Simulation summary

vdW-DF2 predicts that MgCdZn2O4 (space group Pmm2) (remark: without LO-TO splitting) has a highest zone-center phonon of 534 cm-1. PBEsol predicts that ordered In0.25Ga0.75P (space group Pm) (remark: without LO-TO splitting) has a highest zone-center phonon of 379 cm-1. HSE06 predicts that ordered In0.25Al0.75P (space group P3m1) (remark: without LO-TO splitting) has a highest zone-center phonon of 466 cm-1. PBEsol gives the Ti-Au-Sn compound TiAu2Sn (space group P4/mmm) (remark: without LO-TO splitting) a highest zone-center phonon of 219 cm-1. HSE06 predicts that the Ca-Zn-Al compound CaZn2Al2 (space group P4/nmm) (remark: without LO-TO splitting) has a highest zone-center phonon of 310 cm-1. PET-OMAD-S (machine-learned potential) predicts that Au3NbSe3Te (space group R3m) (remark: without LO-TO splitting) has a highest zone-center phonon of 268 cm-1. SevenNet-l3i5 (machine-learned potential) predicts that Mg3Zn2Se5 (space group I-4m2) (remark: without LO-TO splitting) has a highest zone-center phonon of 315 cm-1. r2SCAN gives LiNTeTh (space group R-3m) (remark: without LO-TO splitting) a highest zone-center phonon of 575 cm-1.